DFT-PBEsol gives a neutral silicon antisite on the germanium site (SiGe) (site 2 of 4) in Si8CGe7 (P1, triclinic) (32-atom supercell, referenced to the pure elements) a formation energy of -0.02 eV.
HSE06@PBE gives CdHgZnTe3 (P3m1) a computed widest gap near the Fermi level of 0.911 eV and a computed gap between filled and empty levels of 0.911 eV.
DFT-PBEsol predicts that a neutral nitrogen vacancy (VN) (site 5 of 8) in GeSi2N4 (Pm, monoclinic) (28-atom supercell) (remark: doubtful) has a net spin moment of the cell of 0.252 μB and a largest spin moment on one atom of 0.035 μB.
When bulk NiS2 (vaesite, Pa-3) is measured, the band gap is 0.3 eV (300 K, approximate value). DFT-PBE predicts that the NiS2 (001) surface (Pnma, orthorhombic) (5.5 Å thick) has a computed band gap of 0.00 eV.
DFT-PBEsol predicts that the Mn2CoO3 (001) surface (Immm, orthorhombic) (4.5 Å thick) (remark: doubtful) has a magnetic moment of 2.11 μB/atom.
DFT-PBE predicts that a (010) thin film of Pd3P (t ≈ 7 Å, outermost Pd atoms replaced with Au) has a density of states within about 0.2 eV of the Fermi level of 0.382 states/eV per atom.
DFT-r2SCAN gives ordered Al0.5Ga0.5P0.5As0.5 (Pmm2, orthorhombic) a computed widest gap near the Fermi level of 1.563 eV and a computed gap between filled and empty levels of 1.563 eV.
r2SCAN+D3(BJ) predicts that PtSeTe (P3m1, trigonal) has a density of states within about 0.4 eV of the Fermi level of 0.284 states/eV per atom.
Experiment gives CsH (Fm-3m) a band gap of 4.4 eV (at zero pressure). HSE06@PBE gives rocksalt CsH (Fm-3m, cubic) a computed band gap of 3.17 eV.
optB86b-vdW predicts that platinum on the palladium site (PtPd) in NiAs-type PdSb (substitution level 1/16) (remark: doubtful: it includes the strain energy of another functional's geometry) has a substitution energy of 0.04 eV.
rev-vdW-DF2 predicts that the ordered InP0.4As0.6 (11-20) surface (R3m, rhombohedral) (4.3 Å thick) has an electron affinity of 3.77 eV.
DFT-PBEsol gives ordered Na2S0.5Se0.5 (P4/mmm, tetragonal) a computed smallest direct gap of 2.165 eV.
MACE-MPA-0+D3(BJ) (machine-learned potential) gives ordered YIn0.5Ga0.5O3 (R3, rhombohedral) a bulk modulus of 155 GPa.
Measurements on SiO2 (amorphous) find a mean surface energy of 0.26 J/m² (siloxane (Si-O-Si) surface). MACE-MPA-0 (machine-learned potential) gives the α-cristobalite SiO2 (001) surface (P41212, tetragonal) (7.1 Å thick) a surface energy of 1.91 J/m2.
DFT-PBE gives oxygen on the nitrogen site (ON) in WC-type NbN (P-6m2, hexagonal) (+1.5% biaxial strain in the (0001) plane, 1/18 doping) a density of states within about 0.4 eV of the Fermi level of 0.106 states/eV per atom.
rev-vdW-DF2 predicts that the neutral lithium interstitial (Li_i) in 2H-SiC (C-rich environment, 36 atoms per supercell) (remark: doubtful: it includes the strain energy of another functional's geometry) has a formation energy of 3.58 eV.
When undoped BaS (NaCl type, Fm-3m) is measured, the band gap is 3.81 eV (single crystal, 2 K, indirect, X conduction band to Gamma valence band). r2SCANh gives a neutral sulfur vacancy (VS) in B1 BaS (32-atom supercell) (remark: doubtful: the k-mesh, or the interpolation on it, may be too coarse) a computed widest gap near the Fermi level of 1.526 eV and a net spin moment of the cell of 2 μB.
DFT-PBEsol predicts that a neutral silicon vacancy (VSi) (site 1 of 7) in ordered Ge0.125Si0.875 (C2/m, monoclinic) (Ge-rich environment, 32 atoms per supercell) (remark: doubtful: the cell, or its vacuum, may be too small for this result) has a formation energy of 2.90 eV.
PET-OMat-S (machine-learned potential) predicts that the HfWN2O2 (010) surface (Pc, monoclinic) (15.1 Å thick) has a surface energy of 0.83 J/m2.
PW91 gives fluorite-type PtIn2 a density of states within about 0.4 eV of the Fermi level of 0.433 states/eV per atom.
DFT-r2SCAN predicts that ScFeO3 (R32, rhombohedral) (remark: not the ground state) has a magnetic moment of 1.00 μB/atom.
DFT-PBE gives oxygen on the nitrogen site (ON) (next to 2 Nb and 4 Ti) in Ti4NbN5 (C2/m, monoclinic) (substitution level 1/15) a density of states within about 0.4 eV of the Fermi level of 0.422 states/eV per atom.
DFT-PBE gives the NiAuSn8 (010) surface (C222, orthorhombic) (17.5 Å thick) a mean distance to the nearest neighbour of 2.736 Å, a distance between the film's outermost nuclei of 14.42 Å and a shortest distance between two atoms of 2.666 Å.
r2SCANh predicts that HfSiTe4 (Cmc21, orthorhombic) has a computed band gap of 0.81 eV.